Computed values

non-crystalline Sn<sub>8</sub>Ge<sub>30</sub>Sb<sub>32</sub>S<sub>30</sub> (at.%) by r2SCAN+rVV10 (remark: a learned potential made the glass) → mass density 4.934 g/cc, Young modulus 35.6 GPa, CN_avg 3.14, avg. bond length 2.602 Å, E<sub>form</sub> -0.0559 eV/atom
non-crystalline Ge<sub>11.5</sub>As<sub>24</sub>Sb<sub>24.5</sub>Se<sub>40</sub> (at.%) by a learned potential → mass density 4.935 g/cc, number density 33.87 atoms/nm³, ⟨CN⟩ 2.842
a-Ca<sub>56</sub>La<sub>24</sub>Zr<sub>20</sub> (at.%) by r²SCAN (remark: a learned potential made the glass) → mass density 3.257 g/cc, CN_avg 12.2, avg. bond length 3.750 Å, E<sub>form</sub> 0.168 eV/atom
non-crystalline (ZnO)<sub>0.476</sub>(GeO<sub>2</sub>)<sub>0.317</sub>(WO<sub>3</sub>)<sub>0.148</sub>(In<sub>2</sub>O<sub>3</sub>)<sub>0.058</sub> by r2SCAN+rVV10 (remark: a learned potential made the glass) → mass density 5.641 g/cc, Young modulus 70.6 GPa, average cation CN 4.60, avg. bond length 1.935 Å, E<sub>form</sub> -1.80 eV/atom
amorphous As24Si13Ge11.5Se51.5 by a learned potential → mass density 3.853 g/cc, number density 32.84 atoms/nm³, ⟨CN⟩ 2.736
non-crystalline Si<sub>10</sub>Sb<sub>50</sub>P<sub>8</sub>Te<sub>32</sub> (at.%) by r2SCAN+rVV10 (remark: a learned potential made the glass) → mass density 5.506 g/cc, Young modulus 25.9 GPa, CN_avg 2.90, avg. bond length 2.759 Å, E<sub>form</sub> 0.0523 eV/atom
amorphous Co83B17 by r²SCAN (remark: a learned potential made the glass) → mass density 8.483 g/cc, CN_avg 12.2, avg. bond length 2.418 Å, E<sub>form</sub> 0.0514 eV/atom
non-crystalline (Ta<sub>2</sub>O<sub>5</sub>)<sub>0.548</sub>(HfO<sub>2</sub>)<sub>0.238</sub>(La<sub>2</sub>O<sub>3</sub>)<sub>0.04</sub>(TeO<sub>2</sub>)<sub>0.175</sub> by r2SCAN+rVV10 (remark: a learned potential made the glass) → mass density 7.488 g/cc, Young modulus 90.2 GPa, average cation CN 5.72, avg. bond length 2.021 Å, E<sub>form</sub> -2.96 eV/atom
non-crystalline Si<sub>20</sub>As<sub>5</sub>S<sub>75</sub> (at.%) by a learned potential → mass density 1.859 g/cc, number density 33.51 atoms/nm³, ⟨CN⟩ 2.463
non-crystalline Ag<sub>7</sub>Ge<sub>26</sub>Te<sub>43</sub>Se<sub>24</sub> (at.%) by r2SCAN+rVV10 (remark: a learned potential made the glass) → mass density 5.432 g/cc, Young modulus 25.5 GPa, CN_avg 2.98, avg. bond length 2.633 Å, E<sub>form</sub> -0.0203 eV/atom
non-crystalline (SnO<sub>2</sub>)<sub>0.52</sub>(SiO<sub>2</sub>)<sub>0.28</sub>(WO<sub>3</sub>)<sub>0.2</sub> by r2SCAN+rVV10 (remark: a learned potential made the glass) → mass density 5.254 g/cc, Young modulus 73.9 GPa, average cation CN 5.05, avg. bond length 1.914 Å, E<sub>form</sub> -2.13 eV/atom
non-crystalline Ga<sub>17</sub>Se<sub>83</sub> (at.%) by r2SCAN+rVV10 (remark: a learned potential made the glass) → mass density 4.444 g/cc, Young modulus 18.0 GPa, CN_avg 2.48, avg. bond length 2.397 Å, E<sub>form</sub> -0.187 eV/atom
amorphous As50Sb12Te38 by r2SCAN+rVV10 (remark: a learned potential made the glass) → mass density 5.405 g/cc, Young modulus 22.2 GPa, CN_avg 2.70, avg. bond length 2.653 Å, E<sub>form</sub> 0.0961 eV/atom
non-crystalline Si<sub>0.53</sub>B<sub>0.47</sub>O<sub>1.24</sub>N<sub>0.35</sub> by r2SCAN+rVV10 (remark: a learned potential made the glass) → mass density 2.172 g/cc, Young modulus 65.2 GPa, average cation CN 3.47, avg. bond length 1.549 Å, E<sub>form</sub> -2.31 eV/atom
a-Fe<sub>42</sub>Co<sub>35</sub>B<sub>15</sub>C<sub>8</sub> (at.%) by r²SCAN (remark: a learned potential made the glass) → mass density 7.717 g/cc, CN_avg 11.8, avg. bond length 2.425 Å, E<sub>form</sub> 0.0842 eV/atom
non-crystalline (Al<sub>2</sub>O<sub>3</sub>)<sub>0.5</sub>(SiO<sub>2</sub>)<sub>0.361</sub>(Y<sub>2</sub>O<sub>3</sub>)<sub>0.139</sub> by r2SCAN+rVV10 (remark: a learned potential made the glass) → mass density 3.343 g/cc, Young modulus 113 GPa, average cation CN 4.71, avg. bond length 1.892 Å, E<sub>form</sub> -3.26 eV/atom
a-Co<sub>75</sub>Nb<sub>10</sub>P<sub>15</sub> (at.%) by r²SCAN (remark: a learned potential made the glass) → mass density 8.367 g/cc, CN_avg 12.2, avg. bond length 2.535 Å, E<sub>form</sub> -0.103 eV/atom
amorphous Ta34Bi25Ti25Zr16 oxide by r2SCAN+rVV10 (remark: a learned potential made the glass) → mass density 7.095 g/cc, Young modulus 99.8 GPa, average cation CN 5.93, avg. bond length 2.093 Å, E<sub>form</sub> -2.87 eV/atom
amorphous La65Al35 oxide by a learned potential → mass density 5.262 g/cc, number density 64.02 atoms/nm³, average cation coordination 5.801
non-crystalline As<sub>13</sub>Se<sub>56</sub>S<sub>31</sub> (at.%) by r2SCAN+rVV10 (remark: a learned potential made the glass) → mass density 3.623 g/cc, Young modulus 11.1 GPa, CN_avg 2.13, avg. bond length 2.298 Å, E<sub>form</sub> 0.0560 eV/atom
non-crystalline Ge<sub>5</sub>Se<sub>55</sub>S<sub>40</sub> (at.%) by r2SCAN+rVV10 (remark: a learned potential made the glass) → mass density 3.374 g/cc, Young modulus 10.9 GPa, CN_avg 2.10, avg. bond length 2.251 Å, E<sub>form</sub> 0.0561 eV/atom
non-crystalline (HfO<sub>2</sub>)<sub>0.75</sub>(Ta<sub>2</sub>O<sub>5</sub>)<sub>0.194</sub>(Al<sub>2</sub>O<sub>3</sub>)<sub>0.056</sub> by r2SCAN+rVV10 (remark: a learned potential made the glass) → mass density 8.420 g/cc, Young modulus 133 GPa, average cation CN 6.02, avg. bond length 2.045 Å, E<sub>form</sub> -3.46 eV/atom
non-crystalline (ZrO<sub>2</sub>)<sub>0.526</sub>(TiO<sub>2</sub>)<sub>0.421</sub>(Bi<sub>2</sub>O<sub>3</sub>)<sub>0.053</sub> by r2SCAN+rVV10 (remark: a learned potential made the glass) → mass density 5.320 g/cc, Young modulus 124 GPa, average cation CN 6.14, avg. bond length 2.086 Å, E<sub>form</sub> -3.34 eV/atom
non-crystalline Ga<sub>25</sub>Ge<sub>10</sub>Te<sub>5</sub>Se<sub>60</sub> (at.%) by r2SCAN+rVV10 (remark: a learned potential made the glass) → mass density 4.519 g/cc, Young modulus 24.1 GPa, CN_avg 2.94, avg. bond length 2.433 Å, E<sub>form</sub> -0.416 eV/atom